First-principles data

compound	space group	case	functional	remark	result
TiW2NbO8	Imm2, No. 44	-	PBEsol+DMFT	-	maximum dynamically screened moment of a d shell in the paramagnetic state 0.099 μB; maximum equal-time d-shell moment 1.421 μB; quasiparticle mass enhancement 1.038
Ca3PdIn3Ge2	P-62m, No. 189	-	PET-OMat-S (machine-learned potential)	-	lowest zone-center optical phonon frequency (negative if imaginary) 80.19 cm⁻¹
Ag2GaS3	Cc	(010) surface, 17.9 Å film	DFT (PBEsol)	-	electronic density of states near the Fermi level (within about 0.2 eV) 0.614 states/eV per atom
lithium fluorosulfonate (LiSO3F)	C2/m, No. 12	-	DFT-LDA	doubtful: it includes the strain energy of another functional's geometry	ΔEf -2.1 eV per atom
Li4Sr3Si2N6	C2/m, No. 12	C(N) defect (7-fold site), on 1 of 18 sublattice sites	HSE06 hybrid DFT	-	calculated E_LUMO − E_HOMO 1.512 eV; net spin magnetisation per cell 1 μB; largest local magnetic moment (spin contribution) 0.341 μB
Y4SiSeS2	P2/m, No. 10	-	r2SCAN meta-GGA	-	a 6.923 Å; b 4.015 Å; lattice constant c 7.003 Å
Ba4Au3	R-3m, No. 166	(0001) slab, d_slab = 9.1 Å	DFT (PBEsol)	-	vacuum work function 2.2 eV
NbPtCuNi3	R3m, No. 160	-	DFT (PBEsol)	doubtful: the average over energy may be far from the value at the Fermi level itself, and can even change the other way	electronic density of states near the Fermi level (within about 0.4 eV) 0.693 states/eV per atom
La5Ag3	P4/mmm	(110) surface, 5.3 Å film	HSE06 hybrid DFT	-	vacuum work function 2.7 eV
Mg2Cd2HgS5	Cm	(010) surface, 8.2 Å film	HSE06 hybrid DFT	-	γ_surf 0.4 J m⁻²
NiAs-type SnCu	-	Ag(Cu) defect, on 1 of 16 sublattice sites	DFT (PBEsol)	doubtful	electronic density of states near the Fermi level (within about 0.4 eV) 0.301 states/eV per atom
TaSi2C3	Cmc2_1, No. 36	(110) slab, d_slab = 14.8 Å	r2SCAN meta-GGA	-	electronic density of states near the Fermi level (within about 0.2 eV) 0.303 states/eV per atom